First-principles data

PW91 gives B20 MnSi (P213) a density of states within about 0.2 eV of the Fermi energy of 0.650 states/eV per atom, a DOS spin polarization near E$_{F}$ of -41.52 % and a maximum atom-resolved spin moment of 0.933 μB. In the lab, MnSi (P213) shows an ordered moment of 0.4 μB (B20, for Mn, approximate, low-temperature helical phase).
PBE predicts that ordered Sn$_{0.5}$Si$_{0.5}$O$_{2}$ (F$\bar{4}$3m) has a formation energy per atom of -1.97 eV atom⁻¹.